Calculated properties

| Formula | Symmetry | System | measured | Functional | Remark | Energy of formation [eV/atom] |
|---|---|---|---|---|---|---|
| MgHfInC | P$\bar{6}$m2 | - | - | rev-vdW-DF2 | doubtful: it includes the strain energy of another functional's geometry | -0.30 |
| Fe$_{9}$Pt$_{2}$Pd | P4/mmm | - | - | PBEsol | doubtful: it includes the strain energy of another functional's geometry | 0.02 |
| Na2SiO3 | Cmc21 | - | formation enthalpy = -1561.5 kJ/mol (orthorhombic, 298 K) | SevenNet-l3i5 (machine-learned potential) | - | -2.36 |
| Cs2SnF6 | Fm-3m | - | - | r2SCAN+D3(BJ)-ATM | - | -3.02 |
| InGeSbTe$_{4}$ | I$\bar{4}$m2 | - | - | LDA | doubtful: it includes the strain energy of another functional's geometry | -0.05 |
| HfTiN$_{2}$ | P$\bar{6}$m2 | - | - | MS2 | doubtful: it includes the strain energy of another functional's geometry | -1.69 |
| HfWV$_{2}$Si$_{4}$ | Pm | - | - | revTPSS | doubtful: it includes the strain energy of another functional's geometry | -0.46 |
| InAl$_{2}$P$_{2}$Sb | P3m1 | - | - | PET-MAD-S 1.6 (machine-learned potential) | - | -0.42 |
| NbNi$_{12}$Ga$_{3}$ | P4/mmm | - | - | PBE | - | -0.30 |
| ScFe$_{6}$Ga$_{6}$ | Immm | - | - | PBE | - | -0.31 |
| InAlP$_{2}$ | Pmc2$_{1}$ | - | - | PBE+D3 | doubtful: it includes the strain energy of another functional's geometry | -0.76 |
| Cu3CS | Amm2 | - | - | PET-OMat-S (machine-learned potential) | - | 0.51 |
| MoSTe | P3m1 | - | - | PBE | doubtful: it includes the strain energy of another functional's geometry | -0.46 |
| YSi$_{2}$TaO$_{8}$ | I$\bar{4}$ | - | - | RPBE | doubtful: it includes the strain energy of another functional's geometry | -2.77 |
| KCu$_{2}$BN$_{2}$ | I4/mmm | - | - | PET-OMat-S (machine-learned potential) | - | 0.03 |
| Co3PdB2 | Fmm2 | spins ferromagnetic | - | r²SCAN | doubtful: it includes the strain energy of another functional's geometry | -0.05 |
| NaO | P$\bar{6}$2m | - | formation enthalpy = -1.307 eV/atom (298 K) | LAK | - | -1.33 |
| Mg$_{3}$Zn$_{5}$O$_{8}$ | P3m1 | ordering with P3m1 symmetry, 25% of pairs unlike | - | PBEsol+D3(BJ) | doubtful: it includes the strain energy of another functional's geometry | -1.92 |
| BiSb$_{3}$Se$_{3}$Te$_{3}$ | R3m | - | - | PET-OMAD-S+D3(BJ) (machine-learned potential) | - | -0.22 |
| RuPtNi$_{2}$Si$_{4}$ | Pm | - | - | PBEsol | - | -0.64 |
| Ti$_{2}$HgN$_{2}$ | P4mm | - | - | PBE | - | -0.84 |
| Co$_{4}$AlGe$_{3}$ | R3 | - | - | PBEsol | - | -0.34 |
| TiWO$_{5}$ | I4mm | - | - | PBE | doubtful: it includes the strain energy of another functional's geometry | -2.45 |
| CdGe$_{2}$Br$_{6}$ | P$\bar{3}$m1 | - | - | LDA | doubtful: it includes the strain energy of another functional's geometry | -0.91 |